Computed values

formula  space group  case  functional  remark  result
BF3 + bare rutile TiO2(110) system  -  coverage 0.87 per nm², reacted: split into BF2 (on O) and F (on Ti), 1 B-F bond opened  HSE06-D3//r²SCAN+rVV10  not checked against measurements; depends on the slab's thickness; other products may be lower  reactive chemisorption energy, gas-phase reference (negative = exothermic) -1.47 eV
amorphous In-Zn oxide (In:Zn = 1:5)  -  O atom (neighbours Zn at 1.90 Å (which has 3 O), Zn at 1.92 Å (4 O), Zn at 2.01 Å (4 O), Zn at 2.04 Å (4 O); 2.4 Å from the defect) at an O vacancy (charge +2; the missing O was bonded to 4 Zn; nearest metals Zn at 1.9 Å, Zn at 2.3 Å, Zn at 2.3 Å, Zn at 2.6 Å and Zn at 3.1 Å)  HSE06 on r²SCAN geometries  such values missed their lab check; a learned potential made the glass  ¹⁷O quadrupolar coupling constant C_Q -2.08 MHz; EFG asymmetry parameter η 0.65
polar Pca2₁ HfO2 with cation-site fractions of 6.25% Al and 6.25% V  -  fully relaxed, single Hf28Al2V2O64 SQS  HSE06  not checked against measurements; the polar phase is strongly distorted; uncertain, as one strain is very soft  bulk modulus K (VRH) 117 GPa; VRH shear modulus 57 GPa
gas-phase bond fission of RhOF yielding RhF + O  -  -  PBE0-D3(BJ)//ωB97X-D3(BJ)  not checked against measurements  BDE(0 K) 4.11 eV
La/Mo co-doped tetragonal HfO2 (P42/nmc) with 6.25% La and 3.12% Mo on the cation sites  -  fully relaxed, single Hf29La2MoO64 SQS  r²SCAN+rVV10  the tetragonal cell is distorted, and is tetragonal only on average  mass per unit volume 10.092 g/cm³; effective polar optical phonon frequency 227 cm^-1
amorphous mixed oxide of indium, gallium and zinc in the atomic proportions 2:1:3  -  O atom (bonded to 3 In; to 4 In without the defect; 3.02 Å from the defect) at an O vacancy holding one H (charge -1; as H on metal; the missing O was bonded to 2 In and 2 Zn; nearest metals Zn at 1.9 Å, In at 1.9 Å, Zn at 2.3 Å, In at 2.6 Å and Zn at 3.7 Å)  LAK on r²SCAN geometries  such values missed their lab check; a learned potential made the glass; it may ionize in a larger cell; metals trap two of the electrons, and in HSE06 such forms are almost never as stable as charge +1  ¹⁷O quadrupolar coupling constant C_Q 2.98 MHz
(2×2)-O_fcc/Ir(111) at θ_O = 0.25  -  C atom (in CH3; bonded to 3 H, and to O of the surface) of reacted SiMe3(NMe2) (split into C4H12NSi (on Ir and O) and CH3 (on O)), coverage = 0.98/nm2  RPBE ΔSCF on r²SCAN+rVV10 geometries  its lab check passed, but had no case like this; other products may be lower  E_B(C 1s) (E_F = 0, calibrated to one experimental line) 286.13 eV
TiSi2 (titanium silicide)  Fddd  slip on (101) with slip vector [010], glide-plane interlayer distance 1.04 Å, b the shortest and c the longest cell axis  RPBE on r²SCAN geometries  not checked against measurements  unstable stacking-fault energy, relaxed only along the normal 2432 mJ/m²
a-InZnO (In:Zn = 1:2)  -  O atom (bonded to 2 In and 2 Zn; 2.62 Å from the defect) at interstitial H (charge -1; as a hydroxyl; nearest metals Zn at 2.5 Å, Zn at 2.5 Å, Zn at 2.6 Å, Zn at 2.6 Å and In at 2.7 Å)  r2SCAN  such values missed their lab check; a learned potential made the glass; it may ionize in a larger cell; metals trap two of the electrons, and in HSE06 such forms are almost never as stable as charge +1; the sign means little, as η is near 1  ¹⁷O quadrupolar coupling constant C_Q 1.49 MHz; EFG asymmetry parameter η 0.91
Mo5Si3 (molybdenum silicide)  I4/mcm  N substituting for Si in an off-center position, Si on Wyckoff site 8h  RPBE + defect scattering theory  not checked against measurements  Tr(Δρ_0)/(3c) (c → 0) 42.2 μΩ cm per at.%
HfO2 with the monoclinic P21/c crystal structure  -  epitaxially strained to the (101) plane of the polar phase at -2% biaxial strain, in its own lowest-energy orientation  r2SCAN  not checked against measurements; the monoclinic phase is strongly distorted  orientationally averaged static dielectric constant, clamped cell 32.6; static permittivity normal to the film (at fixed strain, with its long axis at about 45° to the film's normal, its twofold axis in the film's plane and the normal within its acute angle) 22.4; average ion-clamped dielectric constant ε_∞ 4.53; smallest principal component of the clamped static dielectric tensor 15.9; intermediate principal value of the clamped static dielectric tensor 24.3; ε_max^S (static, largest principal value) 57.7
atomic Ca incorporated interstitially in a-C:H ([H] = 36 at.%)  -  for q = 0, averaged over cells with only the lowest-energy site of each counted  r2SCAN  this method missed its lab check; the glass is a bond-switching model; charge or spin leaves the guest in some cells; an electronic state is unsure  first-neighbour distance of the Ca atom 2.25 Å
amorphous InGaZnO4 (cooled at 270 K/ps)  -  O vacancy (charge +1; the missing O was bonded to 2 In and 1 Ga; nearest metals In at 1.1 Å, In at 2.4 Å, Ga at 2.9 Å, Ga at 3.3 Å and Zn at 3.7 Å)  HSE06 on r²SCAN geometries  not checked against measurements; a learned potential made the glass; the structure isn't a minimum in HSE06; this form is never the stable one in HSE06  standard deviation σ of the entire In, Ga and H hyperfine pattern in ESR 365.8 mT; RMS field spread σ_B of the whole In, Ga and H EPR hyperfine pattern about its center of gravity (largest single-nucleus contribution excluded) 120.3 mT; unpaired-spin participation ratio relative to the cell size (about 170 atoms) 0.044
clean ruthenium (0001) surface  -  tetrakis(tert-butoxo)hafnium adsorbed on a full inhibitor layer of bis(dimethylamino)dimethylsilane (bound by SiMe2(NMe2)2 → SiC6H17N2* + ½ H2; 1.9 per nm²), less one molecule per cell,, 1.57 nm² of surface per supercell  r²SCAN+rVV10  not checked against measurements  molecular adsorption energy (negative if bound) -1.44 eV
ferroelectric Pca2_1 ZrO2(001) film sandwiched between C-terminated TaC(111) electrodes under short-circuit conditions  -  NaCl-type TaC strained onto a film of 8 cation planes, sharp-interface monodomain model, polarization relative to the cubic CaF₂-type structure  LDA on r²SCAN+rVV10 geometries  the same calculation in HSE06 missed its lab check; an electrode reconstructed  electron barrier height for polarization directed away from the interface 1.71 eV; Schottky barrier for electrons Φ_Bn (P toward the contact) 1.73 eV; Schottky barrier for holes Φ_Bp (P away from the contact) 2.15 eV; hole injection barrier at the electrode to which the polarization points 2.13 eV
single Si vacancy at the mixed Pd/Si-terminated Pd2Si(10-10) surface (Fe2P type)  -  lowest-energy termination, no surface reconstruction  RPBE + transition-state theory with r²SCAN vibrations  the same calculation in r2SCAN missed its lab check on pure metals' adatoms; the vibrations may not be converged with the k-points; the crystal distorts easily, so it may depend on the cell; may be far off, as the crystal is nearly unstable  log10 of the defect diffusivity along [001] in cm²/s at 300 °C -13.3; log10 surface mass diffusivity δD [cm³/s], stoichiometric crystal, [001] direction, 100 °C -32.6; log10 surface mass diffusivity δD [cm³/s], stoichiometric crystal, [001] direction, 300 °C -24.7; log10 surface mass diffusivity δD [cm³/s], stoichiometric crystal, [001] direction, 400 °C -22.4